Calculated properties

According to r2SCAN+D3(BJ), VNbW2O10 [P4mm] has a largest spin moment on one atom of 0.681 μB.
At the MS0 level, Pt2 S4 Te2 V1 [C2/m] shows a largest spin moment on one atom of 1.541 μB.